Computed values

Q: What does HSE06 give for Ca2Pd3PtSb4 [P-4m2]?
A: The calculated band gap is 0.0 eV.